Calculated properties

Bi4HgS7 (Cm)
functional: hybrid DFT (HSE06)
theoretical band gap: 1.47 eV

Ba2AuIn (P21/m)
functional: DFT (r2SCAN)
theoretical band gap: 0.00 eV

LiV2O6H (C2/c)
functional: DFT (r2SCAN)
theoretical band gap: 3.30 eV

stannite Cu2ZnSiS4 (I-42m)
functional: hybrid DFT (HSE06)
theoretical band gap: 2.55 eV
lab value: Cu2ZnSiS4 (wurtz-stannite, Pmn21): band gap 2.97 eV (300 K, indirect)

Fr2NaPuCl6 (Fm-3m)
functional: hybrid DFT (HSE06)
theoretical band gap: 3.77 eV

C13H13AgN4O3S (P-1)
functional: hybrid DFT (HSE06)
theoretical band gap: 2.95 eV

Rb5NdO4 (Pmmn)
functional: hybrid DFT (HSE06)
remark: 4f levels left out
theoretical band gap: 2.97 eV

MgAl2Se2S2 (R-3m)
functional: hybrid DFT (HSE06)
theoretical band gap: 3.29 eV

MgTeO4 (P21/c)
functional: hybrid DFT (HSE06)
theoretical band gap: 3.30 eV

Rb2KZrOF5 (I4mm)
functional: hybrid DFT (HSE06)
theoretical band gap: 6.32 eV

LaIrO5 (P-1)
functional: hybrid DFT (HSE06)
theoretical band gap: 1.07 eV

NbNi8 (I4/mmm)
functional: DFT (r2SCAN)
theoretical band gap: 0.00 eV